DFT results

With hybrid DFT (HSE06), we obtain for an O vacancy near the interface of SiO2 on the polar faces of 4H-SiC (model 3) (2.3 Å into the amorphous SiO2 from interface 2, the C face, (000-1), of 4H-SiC against SiO2, at a site bonded to 2 Si) (remark: one site in one model; one charge is only metastable; this method missed its lab check) an Et − Ev (+1/0), a-SiO2 of 1.87 eV and an EC − Et (+1/0, a-SiO2) of 5.61 eV.